DFT (PBEsol) predicts that ordered In0.5Ga0.5Sb [Cm] has a volume of 31.6 Å3/atom.
r2SCAN meta-GGA predicts that PbHgSe2 [R-3m] (pressure: 1 GPa) has a calculated band gap Eg of 0.00 eV.
r2SCAN meta-GGA gives ordered Ga0.5Al0.5N [P3m1] (+1.5% biaxial (11-20) strain at constant perpendicular cell length) an electron effective mass of 0.23 mₑ.
DFT (PBEsol) predicts that MgMn3S4 [P-4m2] has a direction-averaged hole mass mh (harmonic mean) of 2.056 mₑ and a largest atomic spin magnetic moment of 3.918 Bohr magnetons.
In experiments on SnO2 (P42/mnm), the band gap is 3.5 eV (n-type electrode). HSEsol predicts that cassiterite (SnO2) has a calculated band gap Eg of 2.76 eV.
As measured, KCl (Fm-3m) has a melting point of 776 °C (sylvite). r2SCAN meta-GGA predicts that rock-salt KCl [Fm-3m] has a m.p. of 955.1 K.
DFT (PBE) predicts that spinel MgGa2O4 (pressure: 3 GPa) has a volume of 10.8 Å3/atom.
r2SCAN meta-GGA gives BaPbSn2O6 [Cm] (remark: doubtful) a direction-averaged hole mass mh (harmonic mean) of 1.427 mₑ.
SCAN gives In6Sb5N [P31m] (-2.4% biaxial strain in the (0001) plane) an electronic density of states near the Fermi level (within about 0.4 eV) of 0.097 states/eV per atom.
PET-OMAD-S (machine-learned potential) gives Al6P3As2Sb [P3m1] (remark: without LO-TO splitting) a highest Γ-point phonon frequency of 440 cm⁻¹.
Stillinger-Weber (force field) gives ordered ZnS0.75Se0.25 [R3m] a volume of 20.6 Å3/atom.
PET-MAD-S 1.6 (machine-learned potential) predicts that Sc2B3N5 [C2] (remark: without LO-TO splitting) has a highest Γ-point phonon frequency of 1223 cm⁻¹.